Formula	Space group	System	Theory	Result	experiment
Ir5Ge3	R-3m	(0001) surface	r2SCAN	vacuum work function 5.22 eV	-
Cu<sub>3</sub>Sn	P6<sub>3</sub>/mmc	-	r2SCAN	mass density 9.14 g/cm^3; cohesive energy 3.71 eV atom⁻¹; N(E<sub>F</sub>) 0.246 per eV per atom	Cu3Sn (phase not stated): density = 8.9 g/cm³ (298 K)
Mn<sub>2</sub>Pd<sub>6</sub>B	Fm-3m	-	r2SCAN	ΔE<sub>f</sub> -0.45 eV atom⁻¹	-
CuAl<sub>2</sub>VN<sub>4</sub>	I-42m	-	r2SCAN+rVV10	B<sub>0</sub> 205 GPa	-
Zr<sub>4</sub>SeS<sub>7</sub>	P3m1	-	r2SCAN	ΔE<sub>f</sub> -1.77 eV atom⁻¹	-
(011) Hf<sub>2</sub>Zr<sub>4</sub>SiBr<sub>12</sub> surface	P-1	-	r2SCAN+rVV10	surface energy per unit area 0.26 J/m^2	-
C14 Laves phase KAu<sub>2</sub>	P6<sub>3</sub>/mmc	-	r2SCAN	mass density 10.51 g/cm^3; formation energy with respect to competing phases -1 meV/atom; cohesive energy 2.90 eV atom⁻¹; N(E<sub>F</sub>) 0.23 per eV per atom	-
Ca2HgN	Cmcm	-	r2SCAN+rVV10	total magnetic moment per atom 0.00 μB/atom	-
CuRh<sub>2</sub>Te<sub>4</sub>	C2/m	-	PBEsol	mass density 8.58 g/cm^3; formation energy with respect to competing phases 53 meV/atom; N(E<sub>F</sub>) 0.32 per eV per atom	-
V<sub>3</sub>(BO<sub>3</sub>)<sub>2</sub>	P-31c	-	HSE06	total magnetic moment per atom 0.00 μB/atom	-
Ba<sub>3</sub>Ag(PF<sub>6</sub>)<sub>8</sub>	Fmm2	-	r2SCAN	ΔE<sub>f</sub> -2.96 eV atom⁻¹	-
NbCoSi2	Pbam	-	r2SCAN	B<sub>0</sub> 214 GPa	-
NdTa<sub>3</sub>O<sub>9</sub>	Pmc2<sub>1</sub>	-	r2SCAN	mass density 7.72 g/cm^3; formation energy with respect to competing phases 26 meV/atom	-
Li<sub>2</sub>Sc<sub>3</sub>Ti<sub>4</sub>N<sub>9</sub>	C2/m	-	HSE06	ΔE<sub>f</sub> -1.66 eV atom⁻¹	-
MgMo3Se4	P-1	-	HSE06	calculated E<sub>g</sub> 1.95 eV	-
Sn3XeO40H88Cl24	P-1	-	HSE06	calculated band gap with SOC 1.46 eV	-
Ba<sub>23</sub>HgSb<sub>8</sub>(BO<sub>3</sub>)<sub>8</sub>	P3m1	-	r2SCAN	atomic volume 24.9 Å^3/atom	-
Ta2O5	Pm-3m	-	derived from HSE06, and from the study of self-trapping (r2SCAN, with the carrier's self-interaction removed), with any spin-orbit correction	calculated band gap (including any spin-orbit correction) minus the self-trapped electron level depth 2.04 eV	-
(10-12) ScCuSn surface	P6<sub>3</sub>mc	-	RPBE	H adsorption energy (RPBE) -0.65 eV; S adsorption energy (RPBE) -2.66 eV; DFT-RPBE ΔΔE_ads(H − S) 2.01 eV	-
In2VO5	Pna21	-	r2SCAN+U	shear modulus G 82 GPa; Young's modulus 213 GPa	-
(10-10) Rh<sub>3</sub>Ir surface	P6<sub>3</sub>/mmc	-	r2SCAN	vacuum work function 5.09 eV	-
HfTaB<sub>2</sub>C	R3m	-	r2SCAN	mass density 12.55 g/cm^3; formation energy with respect to competing phases 56 meV/atom; cohesive energy 7.73 eV atom⁻¹; N(E<sub>F</sub>) 0.33 per eV per atom	-
PbSn<sub>2</sub>I<sub>6</sub>	P-31m	-	HSE06	ΔE<sub>f</sub> -0.61 eV atom⁻¹	-
W7Re2B4C7	P3m1	dilute Cu solute	r2SCAN	copper heat of solution 2.73 eV; dissolution energy of copper at saturation 2.73 eV; lattice volume change per dissolved copper atom -0.8 Å³; heat of solution at saturation minus that from the element 0.00 eV	-